Computed values

Formula, Space group, Case, Theory, E_vac − E_F [eV]
NaCdBi, Pnma, (010) surface, r2SCAN+rVV10, 3.72
Hf2Zr2N3(101), C2/m, -, PBEsol, 3.03
TaMo(110), Cmmm, -, r2SCAN+rVV10, 4.35
Ni3Pt7(510), C2/m, -, r2SCAN, 5.29
ScGe, Cmcm, (010) surface, PBEsol, 2.85
Ti3Ru4Si(10-11), R-3m, -, r2SCAN, 4.08
Tb2Ni2Sn, P4/mbm, "(100) surface, no spin", r2SCAN, 2.96
Mg5ZrPd6(123), Immm, -, r2SCAN, 4.09
Ca3CuAg, P21/m, (100) surface, r2SCAN+rVV10, 3.02
Sc3CO2(021), C2/m, -, r2SCAN, 2.39
CaScBi(001), P4/nmm, -, r2SCAN+rVV10, 2.32
Gd3CoAl3Si2(10-10), P-62m, -, r2SCAN, 3.06
Hf3O(01-12), R-3c, -, r2SCAN+rVV10, 3.84
Sr5Ge3, I4/mcm, (102) surface, r2SCAN+rVV10, 2.79
Y3Cu2Al7(11-26), R-3m, -, r2SCAN, 3.78
CoNi7Si8(001), P-1, spin-paired calculation, r2SCAN, 4.79
rutile-type iridium oxide(310), -, -, r2SCAN, 5.81
CrGa2(001), I4/mmm, -, r2SCAN, 4.21
ZrCuZn5(001), P4/mmm, -, r2SCAN, 3.61
Ho6Ni2Ga, Immm, "(011) surface, no spin", r2SCAN, 3.22
Nb10C7(10-1), C2/m, -, r2SCAN, 3.85
Fe3Al2Si4(113), Cmcm, spin-paired calculation, r2SCAN, 4.57
Zr3GaO(010), Cmcm, -, LDA, 3.77
Pd4Au(100), I4/m, -, r2SCAN, 4.91